LAK on r²SCAN geometries gives a Ga atom (bonded to 6 O; 3.98 Å from the defect) at interstitial H (charge +1; as a hydroxyl; nearest metals Ga at 2.4 Å, Ga at 2.5 Å, Ga at 2.7 Å, Ga at 3.1 Å and Ga at 3.3 Å) in Ga2O3 in the amorphous state (remark: such values missed their lab check; a learned potential made the glass; includes a lasting rearrangement of the glass) a ⁷¹Ga NMR quadrupolar coupling parameter C_Q of -11.1 MHz.
DFT-LDA gives Dy-substituted rutile TiO2 (12-f.u. supercell, 2 Dy_Ti, 1 oxygen vacancy) (lowest arrangement found, stress-free, space group P1, the ideal rutile cell's axes a ≤ b) (remark: not checked against measurements; the rutile cell is partly reconstructed; the rutile cell can't hold a distortion that may lower it; undoped rutile TiO2 comes out much too soft; includes local shifts around the defects) a site-averaged Ti polar displacement δa of 0.030 Å, a mean Ti polar displacement along the b axis of 0.051 Å and an average c-axis polar displacement of titanium atoms of 0.034 Å.
PBE0-D3(BJ)//ωB97X-D3(BJ) gives the gas-phase dissociative electron attachment e⁻ + CoCp(CO)(NH3) → CoCp(NH3)⁻ (as loosely held pieces) + CO (remark: not checked against measurements; a ground state's spin is unsure; a structure keeps a stray imaginary mode) a thermodynamic threshold (T = 0 K) of 1.72 eV.
r²SCAN+rVV10 gives the reaction MoCp2H2 → MoH(C5H5)2* + H* (MoCp2H2 = bis(cyclopentadienyl)dihydridomolybdenum) at a full inhibitor layer of acetylacetone (enol) (bound by Hacac → C5H7O2* + ½ H2; 2.7 per nm²) on clean (110) facet of W (1.48 nm² cell) (remark: not checked against measurements; other bonds change too; the inhibitors move aside, over an unknown barrier) an energy change of reaction from isolated reactants to adsorbed products of 1.84 eV.
rev-vdW-DF2 on r²SCAN+rVV10 geometries gives the reaction Si-O + HF → Si-F + H-O of one molecule with one Si-O bond in MgSiO3 in the amorphous state (mean over 3 typical bonds) (remark: barely checked against measurements; a learned potential made the glass; probably about 0.2 eV too low, to judge by coupled cluster on molecules; the search is unsure in glasses with a metal; many such bonds gave no path; at some sites the attacked bond doesn't fully break; at some sites a higher saddle may lie on the way) an ETS (vs. free gas + empty glass) of 1.43 eV.
transition-state theory on RPBE//r²SCAN+rVV10 predicts that the etch step *OH + *OH → *O + H2O(g) (H2O forming from OH and a neighbouring OH; once the site has reacted with 2 HBr) on clean TiO2(110) (rutile) (1.15 nm² cell) (remark: not checked against measurements; sensitive to the slab's thickness; the initial surface may have a lower form; the products lie above the transition state) has a log10 of the rate coefficient for barrier crossing in s⁻¹ at 25 °C of -5.4, a log10 of the rate coefficient for barrier crossing in s⁻¹ at 250 °C of 2.5 and a log10 of the rate coefficient for barrier crossing in s⁻¹ at 600 °C of 6.7.
a collision-limit estimate on CCSD(T)//PBE0-D3(BJ) predicts that the gas-phase reaction GaCl2(Me-amd) → GaCl2 + Me-amd (Me-amd: N,N'-dimethylacetamidinato) (remark: not checked against measurements; the program warned about an electronic state) has a log10(k∞,max/s⁻¹) at 200 °C of -28.4, a log10(k∞,max/s⁻¹) at 300 °C of -20.0 and a log10(k∞,max/s⁻¹) at 400 °C of -14.1.
HSE06 hybrid DFT gives wurtzite Al0.67Sc0.33N in which Mg replaces 6.25% of the cations and 2.08% of the N sites are left vacant for charge compensation (stress-free, one quasi-random Al29Sc16Mg3N47 cell) an open-circuit longitudinal sound velocity along the c axis of 8.54 km/s.
HSE06 on r²SCAN geometries gives a Ga atom (with a share of the trapped electrons; neighbours O at 1.88 and 1.88 Å; nearest metal Zn at 2.49 Å; 1.68 Å from the defect) at an O vacancy (charge 0; the missing O was bonded to 1 In, 1 Ga and 2 Zn; nearest metals Ga at 1.7 Å, Zn at 1.7 Å, In at 2.6 Å, Zn at 2.8 Å and Ga at 3.7 Å) in amorphous phase of InGaZnO4 (3 K/ps quench) (remark: such values missed their lab check; a learned potential made the glass) a ⁷¹Ga NMR quadrupolar coupling parameter C_Q of 49.6 MHz and an asymmetry parameter of the nuclear quadrupole interaction of 0.67.
scalar-relativistic Hartree-Fock gives an isolated pair of neutral Y and Lu atoms (lowest electronic state found, relative to the separate atoms) (remark: not checked against measurements) a pair interaction energy at an interatomic distance of 0.35 Å of 9371.2 eV, a pair interaction energy at an interatomic distance of 0.4 Å of 6415.9 eV, a pair interaction energy at an interatomic distance of 0.45 Å of 4524.8 eV, a pair interaction energy at an interatomic distance of 0.5 Å of 3230.7 eV, a pair interaction energy at an interatomic distance of 0.6 Å of 1681.6 eV and a pair interaction energy at an interatomic distance of 0.7 Å of 948.1 eV.
harmonic transition-state theory on optB88-vdW//rev-vdW-DF2 gives the reaction NH3* + O* → NH2* + OH* on Si-terminated NbSi2(10-12) (remark: the same calculation in rev-vdW-DF2 missed its lab check on barriers; the surface itself rearranges; the barrier may be too low, as DFT didn't follow the whole path) a log10 of the forward rate coefficient in s⁻¹ per surface site at 200 °C, for unit coverages of the reactants of 5.4, a log10 of the forward rate coefficient in s⁻¹ per surface site at 300 °C, for unit coverages of the reactants of 6.6 and a log10 of the forward rate coefficient in s⁻¹ per surface site at 400 °C, for unit coverages of the reactants of 7.4.
rev-vdW-DF2 predicts that CH3CH2O(ads) on Ru(0001) with an initial EtCp coverage of 1.9 per nm² (1.59 nm² cell) (remark: this method missed its lab check on clean surfaces) has a ΔEf (vs. CH4(g), H2O(g), H2(g)) of 0.87 eV.
r²SCAN+rVV10 gives polar orthorhombic (Pca21) ZrO2 with 12.5% Si on the cation sites, the dopants filling adjacent cation planes in turn, normal to the a axis (stress-free, Zr28Si4O64 cell) an effective coordination number of Si of 5.1, a mean bond distance of Si to its bonded neighbours of 1.773 Å, an effective coordination number of Zr of 6.5, a mean bond distance of Zr to its bonded neighbours of 2.136 Å, an effective coordination number of O of 2.9 and a mean bond distance of O to its bonded neighbours of 2.049 Å.
PBE0-D3(BJ)//ωB97X-D3(BJ) gives the gas-phase dissociative electron attachment e⁻ + Ge2 → Ge⁻ + Ge (parent molecule: digermanium) (remark: not checked against measurements; an atom's spin-orbit lowering may be too small) a thermodynamic threshold (T = 0 K) of 1.52 eV.
r²SCAN ΔSCF on r²SCAN+rVV10 geometries predicts that a Cl atom (bonded to Al; accepting an H bond from O) of intact adsorbed AlMe2Cl on 4H-SiC(0001) with each outermost Si capped by one OH (coverage 1.02 per nm²) (remark: its lab check passed, but had no case like this; an idealized termination) has a binding energy Eb of the chlorine 2p3/2 level with respect to the vacuum level of the surface without adsorbates (calibrated to one measured line) of 203.23 eV.
ωB97M(2) with measured sublimation enthalpies and rev-vdW-DF2's formation energy of the solid predicts that the reaction Mo(N(CH3)2)4(g) + 4 SiH2I2(g) → MoSi2(s) + 2 SiI4(g) + 4 CH3NCH2(g) + 6 H2(g) (remark: the same calculation in ωB97M-V missed its lab check) has a ΔrH(298 K) of 0.57 eV.